{"formula": "ZnIn2Ga3", "sg": "Cm, no. 8", "xc": "r²SCAN", "first-neighbor distance r(Zn–Ga) [Å]": 2.58, "d_NN(Ga–Ga) [Å]": 2.65, "first-neighbor distance r(Zn–In) [Å]": 2.85, "first-neighbor distance r(In–Ga) [Å]": 2.87}
{"formula": "Mg8CuAu2", "sg": "Immm, no. 71", "xc": "r²SCAN", "first-neighbor distance r(Mg–Au) [Å]": 2.79, "first-neighbor distance r(Mg–Cu) [Å]": 2.85}
{"formula": "Sr2ZnPN", "sg": "P21/m", "xc": "r²SCAN", "first-neighbor distance r(Zn–N) [Å]": 1.91, "first-neighbor distance r(Zn–P) [Å]": 2.37, "first-neighbor distance r(Sr–N) [Å]": 2.49}
{"formula": "Mg4Cu2In5", "sg": "P2/m", "xc": "r²SCAN", "d_NN(Cu–Cu) [Å]": 2.54, "first-neighbor distance r(Mg–Cu) [Å]": 2.70, "first-neighbor distance r(Cu–In) [Å]": 2.75, "d_NN(In–In) [Å]": 3.03}
{"formula": "ordered CsLaTe1.5S0.5", "sg": "P3m1, no. 156", "xc": "r2SCAN+rVV10", "first-neighbor distance r(La–S) [Å]": 2.98, "first-neighbor distance r(La–Te) [Å]": 3.22, "first-neighbor distance r(Cs–S) [Å]": 3.62, "first-neighbor distance r(Cs–Te) [Å]": 3.77}
{"formula": "BaLaAuS3", "sg": "Cmcm, no. 63", "xc": "r2SCAN+rVV10", "first-neighbor distance r(Au–S) [Å]": 2.49, "first-neighbor distance r(La–S) [Å]": 2.88, "first-neighbor distance r(Ba–S) [Å]": 3.12}
{"formula": "La4ZnSi3", "sg": "Pmm2, no. 25", "xc": "r²SCAN", "d_NN(Si–Si) [Å]": 2.52, "first-neighbor distance r(Zn–Si) [Å]": 2.52, "first-neighbor distance r(La–Si) [Å]": 3.17, "first-neighbor distance r(La–Zn) [Å]": 3.19}
{"formula": "Ba2LaCu3O7", "sg": "P4mm, no. 99", "xc": "r²SCAN", "first-neighbor distance r(Cu–O) [Å]": 1.96, "first-neighbor distance r(La–O) [Å]": 2.46, "first-neighbor distance r(Ba–O) [Å]": 2.63}
{"formula": "Ag2Cu2Cl7", "sg": "C2/m, no. 12", "xc": "r2SCAN+rVV10", "first-neighbor distance r(Cu–Cl) [Å]": 2.27, "first-neighbor distance r(Ag–Cl) [Å]": 2.49}
{"formula": "C14H38N4NiO10", "sg": "P-1", "xc": "r2SCAN+rVV10", "first-neighbor distance r(H–O) [Å]": 0.98, "first-neighbor distance r(N–H) [Å]": 1.02, "first-neighbor distance r(H–C) [Å]": 1.09, "first-neighbor distance r(C–O) [Å]": 1.26, "first-neighbor distance r(N–Ni) [Å]": 2.06}
{"formula": "TlAg2CrF8", "sg": "P2/m, no. 10", "xc": "r2SCAN+U", "first-neighbor distance r(Cr–F) [Å]": 1.88, "first-neighbor distance r(Tl–F) [Å]": 2.09, "first-neighbor distance r(Ag–F) [Å]": 2.37}
{"formula": "SrRuCuGe2", "sg": "I-4m2, no. 119", "xc": "r²SCAN", "first-neighbor distance r(Cu–Ge) [Å]": 2.44, "first-neighbor distance r(Ru–Ge) [Å]": 2.44, "first-neighbor distance r(Sr–Ge) [Å]": 3.27}
{"formula": "LiPmTe2", "sg": "R-3m, no. 166", "xc": "r2SCAN+rVV10", "first-neighbor distance r(Li–Te) [Å]": 3.06, "first-neighbor distance r(Pm–Te) [Å]": 3.14}
{"formula": "K2InVI6", "sg": "R3", "xc": "r2SCAN+U+rVV10", "first-neighbor distance r(V–I) [Å]": 2.88, "first-neighbor distance r(In–I) [Å]": 3.08, "first-neighbor distance r(K–I) [Å]": 3.43}
{"formula": "Sr2Pd", "sg": "C2/m, no. 12", "xc": "r2SCAN+rVV10", "d_NN(Pd–Pd) [Å]": 2.85, "first-neighbor distance r(Sr–Pd) [Å]": 3.09}
{"formula": "Cs2RbHg2F7", "sg": "I4/mmm, no. 139", "xc": "r²SCAN", "first-neighbor distance r(Hg–F) [Å]": 2.25, "first-neighbor distance r(Cs–F) [Å]": 2.94, "first-neighbor distance r(Rb–F) [Å]": 3.14}